First-principles data

r2SCAN molecular dynamics gives the Si primary knock-on atom (PKA) in hexagonal SiC (P63mc, #186) (4H polytype, PKA on one of the inequivalent sites with 4 C nearest neighbors, 192-atom supercell at 0 K, recoil along [1 -0.01 -0.99 -0.23], 4° from the direction to a bonded neighbor, impact parameter 0.1 Å with the C atom 1.9 Å ahead, single trajectory at a PKA energy of 20.6 eV) a distance between the recoiling atom and its original site 37.42 fs into the recoil of 0.89 Å, a distance between the recoiling atom and its original site 54.77 fs into the recoil of 0.48 Å, a distance between the recoiling atom and its original site 84.02 fs into the recoil of 0.17 Å, a distance between the recoiling atom and its original site 123 fs into the recoil of 0.21 Å, a distance between the recoiling atom and its original site 184.74 fs into the recoil of 0.30 Å and a distance between the recoiling atom and its original site 275.71 fs into the recoil of 0.14 Å.

r2SCAN molecular dynamics gives a recoiling N atom in Si3N4 (β-Si3N4 structure, off the threefold axes, bonded to 3 Si, 182-atom cell at 0 K, kicked along [-0.03 -0.1 0.13 1], 60° from pointing at a bonded neighbour, on a line that passes 0.3 Å from the Si atom 3.4 Å ahead, one trajectory after a recoil of 56.3 eV) a distance between the recoiling atom and its original site 2.43 fs into the recoil of 0.67 Å, a distance between the recoiling atom and its original site 3.67 fs into the recoil of 0.99 Å, a distance between the recoiling atom and its original site 5.37 fs into the recoil of 1.43 Å, a distance between the recoiling atom and its original site 7.62 fs into the recoil of 1.96 Å, a distance between the recoiling atom and its original site 11.89 fs into the recoil of 2.49 Å and a distance between the recoiling atom and its original site 17.38 fs into the recoil of 2.22 Å.